Compound & System & Theory & Remark & O 1s BE shift from the substrate line (initial-state part only) [eV] \\
\hline
α-cristobalite SiO2(101) with 4.9 single silanols per nm² & O atom (in Cl2HHfO2; bonded to O and Hf; accepting an H bond from O) of the adsorbed product of the step O-HfCl3* + H2O2 → O-HfCl2(OOH)* + HCl (earlier: HfCl4 binds at O-H and loses Cl as HCl), coverage 0.61 per nm² & r²SCAN ΔSCF on r²SCAN+rVV10 geometries & its lab check passed, but had no case like this; the product may have lower forms & 1.53 \\